Simulation summary

formula & symmetry & system & functional & remark & result \\
\hline
orthorhombic O8 Ti3 Zr1 & C222 & ε_biax = +2.4% in the (010) plane & GGA-PBE & doubtful & hole effective mass (harmonic mean over directions) 2.224 m0 \\
orthorhombic Ca4 Co2 O7 & Cmce & - & r²SCAN & - & net magnetization 0.0 μ_B/atom \\
Ta2Ru3Co3 & Pmmm & - & GGA-PBE & - & N(E) within ~0.2 eV of EF 1.088 states/eV per atom \\
trigonal Ga4 S1 Se2 Te1 & P3m1 & - & PBE+D3(BJ) & - & hole effective mass (harmonic mean over directions) 0.282 m0; G_Hill 19.00 GPa; E_Hill 47.17 GPa; second-order elastic constant C11 88.68 GPa; second-order elastic constant C12 23.24 GPa \\
Ba2RuCrO6 & I4/mmm & - & r²SCAN & - & net magnetization 0.0 μ_B/atom \\
tetragonal Co1 Ni1 Pt2 & I4̄m2 & - & WC & - & N(E) within ~0.2 eV of EF 1.179 states/eV per atom; average electron speed at the Fermi level 2.900 10⁵ m/s; spin polarisation of the electronic states near the Fermi level -56.81 %; maximum atom-resolved spin moment 1.841 μB \\
tetragonal Cl3 P1 Sc2 & P4/mmm & - & PET-MAD-S 1.6 (machine-learned potential) & - & G_Hill 42.86 GPa; E_Hill 106.1 GPa; second-order elastic constant C11 151.8 GPa; second-order elastic constant C12 27.52 GPa; second-order elastic constant C13 12.15 GPa; second-order elastic constant C33 201.6 GPa \\
monoclinic Al3 N8 Nb3 & Pm & - & GGA-PBEsol & - & calculated density 4.223 g/cc; average distance from each atom to its closest neighbor 1.894 Å; cell parameter a 7.752 Å; length of lattice vector b 3.315 Å; length of lattice vector c 8.061 Å; cell angle beta (conventional cell) 116.4 ° \\
monoclinic S1 Se3 Sn4 & Cc & - & HSE & doubtful: it includes the strain energy of another functional's geometry & total energy with respect to the Pm-ordered phase 2.841 meV per atom \\
rhombohedral In1 N2 Sc1 & R3̄m & - & GGA-PBEsol & doubtful: it includes the strain energy of another functional's geometry & ΔHf -1.0 eV atom⁻¹ \\
wurtzite InSb & - & - & PET-OMat-S+D3(BJ) (machine-learned potential) & - & lowest zone-center optical phonon frequency (negative if imaginary) 19.64 1/cm \\
rhombohedral N8 Si5 Zr1 & R3̄m & - & GGA-PBE & - & lowest zone-center optical phonon frequency (negative if imaginary) 96.57 1/cm; ε∞ (isotropic average) 6.492 \\